Si₈BC₆N (Pmn2₁, No. 31) by DFT (r2SCAN) → theoretical density 3.18 g/cm³, atomisation energy per atom 6.19 eV per atom
La3Pd2Ga (Cmcm) by DFT (r2SCAN) → theoretical density 7.34 g/cm³, E_hull (compound itself excluded from the hull) 11 meV/atom, atomisation energy per atom 4.59 eV per atom, density of states at the Fermi energy 0.75 per eV per atom
CuMnTiO₄ (Imma, No. 74) by r²SCAN+U → theoretical density 5.02 g/cm³, E_hull (compound itself excluded from the hull) 82 meV/atom
Ti₃Al₂Si₄ (Amm2, No. 38) by DFT (r2SCAN) → theoretical density 3.89 g/cm³, E_hull (compound itself excluded from the hull) 21 meV/atom, atomisation energy per atom 4.97 eV per atom, density of states at the Fermi energy 0.39 per eV per atom
β-HgS (F-43m) by r²SCAN+rVV10 → theoretical density 7.54 g/cm³, E_hull (compound itself excluded from the hull) 42 meV/atom, atomisation energy per atom 2.11 eV per atom, density of states at the Fermi energy 0.00 per eV per atom [experimental value: density 7.73 g/cm³ (cubic, black, 293 K), cohesive energy 95 kcal/mol, or 2.06 eV per atom (four-coordinate structure)]
Ti2Pt3AuAl14 (I4mm) by DFT (r2SCAN) → theoretical density 6.26 g/cm³, E_hull (compound itself excluded from the hull) 21 meV/atom, atomisation energy per atom 4.67 eV per atom, density of states at the Fermi energy 0.34 per eV per atom
scheelite-type BaWO₄ (I4₁/a, No. 88) by DFT (r2SCAN) → theoretical density 6.33 g/cm³, E_hull (compound itself excluded from the hull) -91 meV/atom, atomisation energy per atom 6.44 eV per atom [experimental value: density 6.4 g/cm³ (tetragonal)]
Cs₅As₃O₁₀ (P2₁2₁2₁, No. 19) by r²SCAN+rVV10 → theoretical density 4.64 g/cm³, E_hull (compound itself excluded from the hull) -14 meV/atom, atomisation energy per atom 4.15 eV per atom
Fe₂PtSi (F-43m, No. 216) by DFT (r2SCAN) → theoretical density 10.94 g/cm³, E_hull (compound itself excluded from the hull) 88 meV/atom, atomisation energy per atom 5.23 eV per atom, density of states at the Fermi energy 0.36 per eV per atom
Mg₈Hg₄Ti₈O₁₁ (P-3m1, No. 164) by DFT (r2SCAN) → theoretical density 6.78 g/cm³, E_hull (compound itself excluded from the hull) 51 meV/atom, atomisation energy per atom 4.79 eV per atom, density of states at the Fermi energy 0.20 per eV per atom
La₃PrSi₄O₅N₆ (P2₁3, No. 198) by DFT (r2SCAN) → theoretical density 5.08 g/cm³, E_hull (compound itself excluded from the hull) 34 meV/atom
GaSiTe (P-3m1, No. 164) by r²SCAN+D4 → theoretical density 4.66 g/cm³, E_hull (compound itself excluded from the hull) 26 meV/atom
BeZn₂Si₃As₆ (Fdd2, No. 43) by DFT (r2SCAN) → theoretical density 4.53 g/cm³, E_hull (compound itself excluded from the hull) 8 meV/atom, atomisation energy per atom 3.44 eV per atom
Zr₁₅GeO₃₂ (P1, No. 1) by DFT (r2SCAN) → theoretical density 5.76 g/cm³, E_hull (compound itself excluded from the hull) 25 meV/atom, atomisation energy per atom 7.35 eV per atom
wurtzite HgTe by r²SCAN+rVV10 → theoretical density 7.82 g/cm³, E_hull (compound itself excluded from the hull) 8 meV/atom, atomisation energy per atom 1.75 eV per atom, density of states at the Fermi energy 0.00 per eV per atom [experimental value: HgTe (F-43m): density 8.17 g/cm³, cohesive energy 71.7 kcal/mol]
Ca₂C₃ (Pa-3, No. 205) by r²SCAN+rVV10 → theoretical density 2.35 g/cm³, E_hull (compound itself excluded from the hull) 35 meV/atom, atomisation energy per atom 5.77 eV per atom